Calculated properties

[B2GP-PLYP-D3(BJ)//ωB97X-D3(BJ)] the gas-phase dissociative ionization e⁻ + LuO → Lu⁺ + O + 2 e⁻ (remark: not checked against measurements): Eth (thermochemical, 0 K) = 12.01 eV
[PBEsol on r²SCAN+rVV10 geometries] free-standing (101) slab of tetragonal (P42/nmc) HfO2 with 6 cation layers, Miller indices referred to a 3.6 × 3.6 × 5.2 Å cell, clean surfaces, 2 Sc substituting for Hf and 1 O vacancy per 45 Å² cell, dopants in the central layers (remark: not checked against measurements; includes the doped film's leaving its phase): solution energy (taking up bixbyite Sc2O3 and giving off monoclinic HfO2) = -0.204 eV per Sc, magnitude of the doping-induced change in the vacuum-level step = 0.20 eV
[HSE06 on r²SCAN+rVV10 geometries] the 180° domain wall on (10-10) in wurtzite Al0.083Ga0.917N, the zigzag inversion boundary IDB*, one random arrangement of 216 sites (remark: not checked against measurements): domain wall energy = 322 mJ/m², mean areal energy barrier for flat-wall motion over one step = 575 mJ/m²
[rev-vdW-DF2] H/Si(001)-(2×1) (fully covered apart from the reacting sites), band of the Ge-Si stretch of SiH3 bonded to Ge (one mode per cell) at the reacting site after the step SiH3CH3(g) → SiH3* + CH3* (at the two atoms of one dimer (bare Ge and bare Ge)), lateral cell size 2.4 nm² (remark: the product may have lower forms): harmonic frequency ω = 337 cm⁻¹
[RPBE//rev-vdW-DF2] the reaction Co(iPr-amd)2* + H* → Co(iPr-amd)* + HiPr-amd* on Co(0001), HiPr-amd: N,N'-diisopropylacetamidine, iPr-amd: N,N'-diisopropylacetamidinate (remark: the saddle is only one stage's, and another may be higher; the barrier may be far too high, as the path may not begin at the reactant's lowest pose; DFT didn't follow the whole path): activation energy Ea (reference: reactants adsorbed separately) = 3.27 eV
[ωB97M-V//ωB97X-D3(BJ)] the gas-phase dissociation CF3CF2CH3⁻ (much stretched) → CF3CF2CH2⁻ (much stretched) + H, parent molecule: 1,1,1,2,2-pentafluoropropane (remark: not checked against measurements; the ion is at best metastable): reaction energy for dissociation at 0 K = 1.82 eV
[r²SCAN+rVV10//rev-vdW-DF2] CH3O* → CH3* + O* on W(110) (remark: not checked against measurements): ΔEr (each adsorbed species calculated separately) = -1.87 eV
[r²SCAN + harmonic transition-state theory] host-network oxygen near the interface of a-InGaZnO4 covered by a-HfO2, 0.7 Å into the amorphous HfO2 from interface 2, total charge +1, reaction: O-H → H on another O, sought towards the channel's middle (remark: one path at one site in one model; only H's modes are counted; no tunnelling; not checked against measurements): factor by which the reverse reaction is faster with hydrogen than with deuterium at 125 °C = 3.9, factor by which the reverse reaction is faster with hydrogen than with deuterium at 400 °C = 2.4
[scalar-relativistic ωB97M-V] an isolated pair of neutral Cl and Hg atoms, lowest electronic state found, relative to the separate atoms (remark: not checked against measurements): interaction energy ΔE_int at 1.3 Å = 41.37 eV, interaction energy ΔE_int at 1.4 Å = 26.81 eV, interaction energy ΔE_int at 1.5 Å = 17.01 eV, interaction energy ΔE_int at 1.6 Å = 10.42 eV, interaction energy ΔE_int at 1.8 Å = 3.124 eV, interaction energy ΔE_int at 2 Å = 0.075 eV
[r²SCAN+rVV10] perovskite phase of SrTiO3, coherent (110) epilayer on SrNbO3 substrate, SG Cc (remark: not checked against measurements): ECN of Ti = 5.4, maximum Ti displacement from the ideal position = 0.18 Å, maximum O displacement from the ideal position = 0.14 Å
[ωB97M-V//ωB97X-D3(BJ)] gas-phase dissociation SnCl2(NMe3)⁺ → SnCl(NMe3) + Cl⁺ (remark: not checked against measurements): reaction energy for dissociation at 0 K = 8.83 eV
[DFT-r2SCAN] A15 Mo3Si (Pm-3n), r2SCAN structure: mean Fermi velocity vF = 6.69 ×10⁵ m/s
[DFT-r2SCAN] amorphous indium gallium zinc oxide with an atomic ratio of In:Ga:Zn = 1:3:2, In atom (neighbours O at 2.08, 2.11, 2.11, 2.14, 2.26 and 2.27 Å; nearest metal Ga at 3.08 Å; 5.13 Å from the defect) at an O vacancy holding one H (charge 0; as H on metal; the missing O was bonded to 1 In, 1 Ga and 1 Zn; nearest metals Zn at 1.8 Å, Ga at 1.8 Å, In at 2.5 Å, Ga at 3.1 Å and Zn at 3.2 Å) (remark: not checked against measurements; a learned potential made the glass; this method's Ga and In couplings were 30 to 70% too small in two measured radicals; the isotropic part lacks core polarization; this form is never the stable one in HSE06): ¹¹⁵In Fermi contact hyperfine coupling = 77.5 MHz, weakest principal hyperfine coupling to the indium-115 nucleus = 74.3 MHz, intermediate-magnitude principal value of the ¹¹⁵In hyperfine tensor = 74.7 MHz, principal hyperfine parameter Aii of ¹¹⁵In (largest in magnitude) = 83.4 MHz
[rev-vdW-DF2] the reaction HCOOH* → HCO* + OH* on Rh(111) precovered with 9.9 CO per nm², 1.01 nm² cell (remark: this method missed its lab check on clean surfaces' barriers; the barrier may be too high, as the path starts above the reactants' lowest state; the clean surface's value is doubtful): coverage-induced shift of the transition-state energy from its clean-surface value, both relative to the gas phase = 0.81 eV
[HSE06 ΔSCF on r²SCAN geometries] tungstenite (tungsten disulfide) (P6_3/mmc), Va(W)-C(S), 2H polytype, at the measured lattice, charge -2, atom: C with 2 S at 1.79 Å and 2 W at 2.13 to 2.25 Å, part of the defect (remark: such values missed their lab check): C 1s XPS chemical shift vs. C on the S site (q = -2) = 2.51 eV
[DFT-r2SCAN] Si at the coincidence interface of Ru(0001) with β-Si3N4(0001), solute occupying the most compressed Ru site, one per 1.58 nm², surface cells matched 25:3, rotated by 30°, Si3N4 strained 2.6% and 2.6% (remark: not checked against measurements; an idealized interface, with no sites tried inside the Si3N4): energy of the segregated solute minus that of the solute on a substitutional site in bulk Ru = -0.19 eV
[PBE0-D3(BJ)//ωB97X-D3(BJ)] the gas-phase dissociative ionization e⁻ + W(CO)5(PH3) → W(CO)5⁺ + PH3 + 2 e⁻ (remark: not checked against measurements): Eth (thermochemical, 0 K) = 10.09 eV
[transition-state theory on r²SCAN+rVV10] amorphous Ta2O5 with 4.7×10¹⁴ OH/cm², tricarbonyl(trimethylenemethane)ruthenium adsorbed on a full inhibitor layer of acetic acid (bound by AcOH + OH* → C2H3O2* + H2O; 3.9 per nm²), lateral cell area: 1.27 nm² (remark: not checked against measurements; one patch of a glass that a learned potential made; the slab has a lower form; with estimated vibrations): Arrhenius Ea for molecular desorption at 250 °C = 0.76 eV, log10 of the prefactor of molecular desorption in s⁻¹ at 250 °C = 17.6, log10 of the first-order rate constant for molecular desorption in s⁻¹ at 150 °C = 8.4, log10 of the first-order rate constant for molecular desorption in s⁻¹ at 250 °C = 10.2, log10 of the first-order rate constant for molecular desorption in s⁻¹ at 350 °C = 11.4
[RPBE on r²SCAN geometries] ruthenium aluminide (RuAl) (Pm-3m), Ag diffusing by the vacancy mechanism, Al-site substitutional–vacancy pair, vacancy also on the Al site (remark: the same calculation in r2SCAN missed its lab check; a structure wasn't relaxed in its final electronic state; a lower, disordered structure isn't counted; an upper bound; the vacancy wasn't relaxed in its final electronic state): extrinsic diffusion activation energy (fixed vacancy concentration) = 2.65 eV
[HSE06 (relaxed in HSE06)] interstitial O in amorphous InGaZnO4 of low density (4.75 g/cm³), at a site where it rests at charge 0 as a peroxide ion, with O bonded to Ga at 1.94 Å, Zn at 2.21 Å, and O bonded to Ga at 2.05 Å, In at 2.21 Å, Fermi level at the conduction band minimum, against ½O2 (remark: a learned potential made the glass; not checked against measurements, and a related check on crystals missed; one site in one model; includes a lasting rearrangement of the glass): defect formation energy, q = -1 = -0.44 eV, defect formation energy, q = -2 = -1.89 eV
[ωB97M-V//ωB97X-D3(BJ)] loss of O⁻ from gaseous SbO(OH)⁻ to give Sb(OH) (remark: not checked against measurements): reaction energy for dissociation at 0 K = 4.57 eV
[rev-vdW-DF2] reaction 1.321 TaSi2(s) + TaCl5(g) → 0.4643 Ta5Si3(s) + 5/4 SiCl4(g) (remark: this method missed its lab check, putting depositions too far uphill): reaction energy (electronic) = -0.11 eV, thermodynamic driving force as ΔG of reaction at 200 °C, each gas at 1 bar = -0.18 eV, thermodynamic driving force as ΔG of reaction at 300 °C, each gas at 1 bar = -0.19 eV, thermodynamic driving force as ΔG of reaction at 400 °C, each gas at 1 bar = -0.21 eV
[transition-state theory on r²SCAN+rVV10] amorphous Si3N4 film surface with NH2 and NH site densities of 4.3 and 4.3 nm⁻², respectively, reaction RuO4 → RuO4* (in which the surface's Si-N bond parts) at a full inhibitor layer of acetic acid (bound by AcOH + NH2* → C2H3O2* + NH3; 4.3 per nm²), 1.16 nm² periodic slab, gas held at 10 Pa (remark: not checked against measurements; from a constrained structure, not a true saddle; its edge-sharing tetrahedra may be unusually reactive; its electronic state is in doubt; one patch of a glass that a learned potential made; the final products' energy is unknown; the slab has a lower form; with estimated vibrations): log10 of the net turnover frequency in s⁻¹ at 150 °C, neglecting competing reactions = -41.8, log10 of the net turnover frequency in s⁻¹ at 250 °C, neglecting competing reactions = -33.6, log10 of the net turnover frequency in s⁻¹ at 350 °C, neglecting competing reactions = -28.1
[PBE0-D3(BJ)/SMD//B3LYP-D4] Si(OH)2(NH2)(NHSiH3) + H2O → SiH3(NH2) + Si(OH)3(NH2) (in water), 1 mol dm⁻³ in pure water, undissociated forms, no explicit solvent (remark: checked against only a few measurements): ΔG at 25 °C = -35.5 kJ/mol
[RPBE ΔSCF on r²SCAN+rVV10 geometries] bare Ru(0001), N atom (in C2H6N; bonded to 2 C, and to 2 Ru of the surface) of reacted Sn(NMe2)4 (split into C6H18N3Sn (on Ru) and C2H6N (on Ru)), coverage 0.99 per nm² (remark: not checked against measurements; other products may be lower): work-function-corrected N 1s binding energy shift (adsorbate-free surface Φ added) from N bonded to 2 C and Sn in tetrakis(dimethylamido)tin(IV) vapour = 0.03 eV
[scalar-relativistic r²SCAN] two-atom system of uncharged Be and Zr in free space, positive sign corresponds to δ+ on Zr, lowest electronic state obtained: dipole at 0.35 Å internuclear separation = 0.21 D, dipole at 0.4 Å internuclear separation = 0.22 D, dipole at 0.45 Å internuclear separation = 1.13 D, dipole at 0.5 Å internuclear separation = 1.47 D, dipole at 0.6 Å internuclear separation = 2.24 D, dipole at 0.7 Å internuclear separation = 2.99 D
[HSE06//r²SCAN+rVV10] fluorinated (110) facet of rutile-phase SnO2 bearing 4.7 terminally bonded and 4.7 bridge-bonded fluorine atoms per nm², lateral cell area of 1.29 nm² (remark: sensitive to the slab's thickness): HOMO level of the slab's upper half relative to vacuum = -10.94 eV, LUMO level of the upper half of the slab relative to vacuum = -7.65 eV
[DFT-HSE06] monoclinic zirconia (P2_1/c), point defect Va(O), O site, CN = 3 (Zr), d_avg = 2.09 Å, M = 1 μB (q = +1), 0 μB (q = 0), metastable at q = 0: configuration-coordinate difference ΔQ between the q = +1 and q = 0 equilibrium geometries = 2.36 amu^½ Å, peak atomic displacement for the +1/0 charge-state pair = 0.17 Å
[r²SCAN+rVV10] clean Cu(111), reaction Hf(OtBu)4 → C16H35HfO4* + H* (by C-H scission; Hf(OtBu)4 = tetrakis(tert-butoxo)hafnium) at a full inhibitor layer of acetic acid (bound by AcOH → C2H3O2* + ½ H2; 6.7 per nm²), less one molecule per cell,, lateral cell area: 1.48 nm² (remark: not checked against measurements; the inhibitors move aside, over an unknown barrier): ΔETS (vs. separated reactants) = 1.15 eV, activation energy from the adsorbed state = 1.98 eV, ΔETS = ETS(with inhibitor) − ETS(without inhibitor), best site on each surface = 1.50 eV, reaction energy to the adsorbed products, relative to the separated reactants = 0.57 eV
[DFT-r2SCAN] vacant O site in amorphous In–Ga oxide (In:Ga = 1:5), 180-atom model no. 4 (remark: a learned potential made the glass; not checked against measurements; the RPA puts such levels lower in energy; corrected for the glass's own relaxation): (+2/0) charge transition level below the conduction band minimum, between the most stable site of each charge state = -0.04 eV
[DFT-HSE06] wurtzite ZnO (P63mc), Li on Zn's site next to a vacancy of Zn, in its lowest form at each charge (remark: not checked against measurements): V_rel (q = -1, EF = VBM) = 1.2 Å^3, ΔV_rel (q = -1, EF = EC) = -1.4 Å^3, dΔE_f/dε for (001) in-plane biaxial strain (positive in tension), q = -1, εF = 0 at the VBM = -3 meV/%, strain sensitivity of the defect formation energy under [100] uniaxial tensile stress, signed minimum over orientations (q = -1, Fermi level at VBM) = -1 meV/%, max. dE_f/dε over orientations (uniaxial stress ∥ [100], tensile ε > 0, q = -1, EF = E_VBM) = 0 meV/%
[a collision-limit estimate on r²SCAN-D4//PBE0-D3(BJ)] the gas-phase reaction SMe → S + Me (remark: not checked against measurements): log10 of the upper-bound first-order rate constant (s⁻¹) in the high-pressure limit at 200 °C = -16.9, log10 of the upper-bound first-order rate constant (s⁻¹) in the high-pressure limit at 300 °C = -11.1, log10 of the upper-bound first-order rate constant (s⁻¹) in the high-pressure limit at 400 °C = -7.0